Q: What does PBEsol+DMFT give for ZnPd4Co (P4/mmm) (under 12 GPa)?
A: The largest paramagnetic-state d-shell local moment at long times is 1.840 Bohr magnetons and the maximum equal-time d-shell moment is 1.964 Bohr magnetons.

Task: estimate the PBEsol+DMFT result for Ni3CrS6 (R-3) (same cell size and shape as CrMn3S6).
Answer: largest paramagnetic-state d-shell local moment at long times 2.191 Bohr magnetons and maximum equal-time d-shell moment 2.739 Bohr magnetons

Q: What does PBEsol+DMFT give for Pt3Rh3IrFe2 (Cm) ((010) biaxial strain, ε = +1%) (remark: not the ground state)?
A: The largest paramagnetic-state d-shell local moment at long times is 2.520 Bohr magnetons and the maximum equal-time d-shell moment is 2.792 Bohr magnetons.

Q: What does PBEsol+DMFT give for TaFeLaBaO6 (I-4) (uniaxial strain ∥ [100]: -1.6%)?
A: The largest paramagnetic-state d-shell local moment at long times is 3.808 Bohr magnetons and the maximum equal-time d-shell moment is 3.838 Bohr magnetons.

Q: What does PBEsol+DMFT give for Nb3ZrSi2 (Fmm2) ((010) biaxial strain, ε = -1%)?
A: The largest paramagnetic-state d-shell local moment at long times is 0.117 Bohr magnetons, the maximum equal-time d-shell moment is 1.744 Bohr magnetons and the quasiparticle mass enhancement factor m*/m_b is 1.083.

Q: What does PBEsol+DMFT give for AgCrTe4 (P2/m)?
A: The largest paramagnetic-state d-shell local moment at long times is 3.211 Bohr magnetons and the maximum equal-time d-shell moment is 3.454 Bohr magnetons.

Task: estimate the PBEsol+DMFT result for PdIr5 (Pm) (under 4 GPa).
Answer: largest paramagnetic-state d-shell local moment at long times 0.052 Bohr magnetons, maximum equal-time d-shell moment 0.820 Bohr magnetons and quasiparticle mass enhancement factor m*/m_b 1.013

Task: estimate the PBEsol+DMFT result for ZnRuBa2N (P4/mmm).
Answer: largest paramagnetic-state d-shell local moment at long times 0.036 Bohr magnetons, maximum equal-time d-shell moment 1.468 Bohr magnetons and quasiparticle mass enhancement factor m*/m_b 1.077

Task: estimate the PBEsol+DMFT result for Ti2WAl2 (C2/m) (-2.4% biaxial strain in the (001) plane).
Answer: largest paramagnetic-state d-shell local moment at long times 0.092 Bohr magnetons, maximum equal-time d-shell moment 1.630 Bohr magnetons and quasiparticle mass enhancement factor m*/m_b 1.129

Task: estimate the PBEsol+DMFT result for RuTa15 (Pm-3m).
Answer: largest paramagnetic-state d-shell local moment at long times 0.040 Bohr magnetons, maximum equal-time d-shell moment 1.525 Bohr magnetons and quasiparticle mass enhancement factor m*/m_b 1.005

Task: estimate the PBEsol+DMFT result for SnFeNd3 (Pm-3m) (same cell size and shape as Sc3FeSn).
Answer: largest paramagnetic-state d-shell local moment at long times 0.111 Bohr magnetons, maximum equal-time d-shell moment 1.579 Bohr magnetons and quasiparticle mass enhancement factor m*/m_b 1.067

Task: estimate the PBEsol+DMFT result for In2Ti6O (P-3m1) (starting from the P-3m1 structure).
Answer: largest paramagnetic-state d-shell local moment at long times 0.290 Bohr magnetons, maximum equal-time d-shell moment 1.671 Bohr magnetons and quasiparticle mass enhancement factor m*/m_b 1.377

Task: estimate the PBEsol+DMFT result for MnAg2 (C2/m) (+0.5% biaxial strain in the (010) plane).
Answer: largest paramagnetic-state d-shell local moment at long times 3.793 Bohr magnetons and maximum equal-time d-shell moment 3.873 Bohr magnetons

Q: What does PBEsol+DMFT give for Mn2P (I4/mcm)?
A: The largest paramagnetic-state d-shell local moment at long times is 0.719 Bohr magnetons, the maximum equal-time d-shell moment is 2.069 Bohr magnetons and the quasiparticle mass enhancement factor m*/m_b is 1.833.

Q: What does PBEsol+DMFT give for Ga2Ir3V (P4/mmm) (under 5 GPa)?
A: The largest paramagnetic-state d-shell local moment at long times is 0.326 Bohr magnetons, the maximum equal-time d-shell moment is 1.870 Bohr magnetons and the quasiparticle mass enhancement factor m*/m_b is 1.208.

Q: What does PBEsol+DMFT give for Fe5CoNi2 (I4/mmm) (-2% biaxial strain in the (001) plane)?
A: The largest paramagnetic-state d-shell local moment at long times is 1.649 Bohr magnetons, the maximum equal-time d-shell moment is 2.317 Bohr magnetons and the quasiparticle mass enhancement factor m*/m_b is 3.280.

Task: estimate the PBEsol+DMFT result for FeZrBC (P4/nmm) (remark: not the ground state).
Answer: largest paramagnetic-state d-shell local moment at long times 0.826 Bohr magnetons, maximum equal-time d-shell moment 1.895 Bohr magnetons and quasiparticle mass enhancement factor m*/m_b 2.056

Q: What does PBEsol+DMFT give for Co3GeTe2 (P63/mmc)?
A: The largest paramagnetic-state d-shell local moment at long times is 0.400 Bohr magnetons, the maximum equal-time d-shell moment is 1.458 Bohr magnetons and the quasiparticle mass enhancement factor m*/m_b is 1.570.

Q: What does PBEsol+DMFT give for PbCoIrMn (F-43m) (same cell size and shape as MnIrCoGe)?
A: The largest paramagnetic-state d-shell local moment at long times is 3.525 Bohr magnetons and the maximum equal-time d-shell moment is 3.681 Bohr magnetons.

Task: estimate the PBEsol+DMFT result for ZrTi2CrN4 (R3m).
Answer: largest paramagnetic-state d-shell local moment at long times 1.933 Bohr magnetons and maximum equal-time d-shell moment 2.457 Bohr magnetons

Q: What does PBEsol+DMFT give for InAuNi (Imma)?
A: The largest paramagnetic-state d-shell local moment at long times is 0.074 Bohr magnetons, the maximum equal-time d-shell moment is 0.980 Bohr magnetons and the quasiparticle mass enhancement factor m*/m_b is 1.304.

Q: What does PBEsol+DMFT give for B2 AlFe (ε = +2% along [110], all other strain components zero)?
A: The largest paramagnetic-state d-shell local moment at long times is 0.625 Bohr magnetons, the maximum equal-time d-shell moment is 1.749 Bohr magnetons and the quasiparticle mass enhancement factor m*/m_b is 1.788.

Task: estimate the PBEsol+DMFT result for Li2Co5Fe (I4/mmm) (same cell size and shape as FeCo5Zn2).
Answer: largest paramagnetic-state d-shell local moment at long times 1.945 Bohr magnetons and maximum equal-time d-shell moment 2.411 Bohr magnetons

Task: estimate the PBEsol+DMFT result for Al2Co2Ir2MnHf (P-4m2).
Answer: largest paramagnetic-state d-shell local moment at long times 3.452 Bohr magnetons and maximum equal-time d-shell moment 3.633 Bohr magnetons